DFT results

Q: What does r2SCAN+rVV10 with HSE06 band edges give for Sn<sub>Sb</sub> in Ca<sub>2</sub>Sb (#139) (optimal growth conditions for forming the defect) (remark: further charges may be stable)?
A: The formation energy with the Fermi level at midgap is 0.54 eV.

Q: What does r2SCAN+rVV10 with HSE06 band edges give for Sr<sub>i</sub> in Sr<sub>2</sub>ZnP<sub>2</sub> (#72) (optimal growth conditions for forming the defect) (remark: further charges may be stable)?
A: The formation energy with the Fermi level at midgap is 2.69 eV.

Q: What does r2SCAN with HSE06 band edges give for S<sub>i</sub> in sinnerite (Cu<sub>6</sub>As<sub>4</sub>S<sub>9</sub>) (optimal growth conditions for forming the defect) (remark: further charges may be stable)?
A: The formation energy with the Fermi level at midgap is 1.72 eV.

Q: What does r2SCAN with HSE06 band edges give for La<sub>Sr</sub> in SrCuSeF (#129) (optimal growth conditions for forming the defect) (remark: further charges may be stable)?
A: The formation energy with the Fermi level at midgap is 0.94 eV.

Q: What does r2SCAN with HSE06 band edges give for F<sub>S</sub> in YPS (#62) (4c position, (x, y, z) = (0.01, 0.25, 0.32), growth chemical potentials minimizing the defect's E<sub>form</sub>)?
A: The formation energy with the Fermi level at midgap is 0.73 eV.

Q: What does r2SCAN with HSE06 band edges give for Te<sub>S</sub> in CuAlTeS (#9) (optimal growth conditions for forming the defect)?
A: The formation energy with the Fermi level at midgap is 0.14 eV.

Task: estimate the r2SCAN with HSE06 band edges result for F<sub>O</sub> in tialite (Al<sub>2</sub>TiO<sub>5</sub>) (Wyckoff site 8f, x = 0, y = 0.04, z = 0.62, optimal growth conditions for forming this defect).
Answer: formation energy with the Fermi level at midgap -0.91 eV

Task: estimate the r2SCAN with HSE06 band edges result for interstitial H in Pb2(SO4)F2 (C2/c) (in the growth that favours it most).
Answer: formation energy with the Fermi level at midgap 1.22 eV

Q: What does r2SCAN with HSE06 band edges give for S on N's site in YSi3N5 (P212121) (site 4a at 0.18 0.7 0.7, in the growth that favours it most)?
A: The formation energy with the Fermi level at midgap is 2.21 eV.

Q: What does r2SCAN with HSE06 band edges give for C on P's site in ZnAlPSe (R3m) (in the growth that favours it most)?
A: The formation energy with the Fermi level at midgap is 1.28 eV.

Q: What does r2SCAN with HSE06 band edges give for V<sub>Ge</sub> in Ge<sub>7</sub>Si<sub>25</sub> (#1) (Wyckoff 1a (1.0, 0.99, 0.25), at the chemical potential limit that most favors the defect) (remark: further charges may be stable)?
A: The formation energy with the Fermi level at midgap is 3.69 eV.

Task: estimate the r2SCAN with HSE06 band edges result for Mn on Sn's site in ilmenite-type MgSnO3 (R-3) (in the growth that favours it most).
Answer: formation energy with the Fermi level at midgap 0.42 eV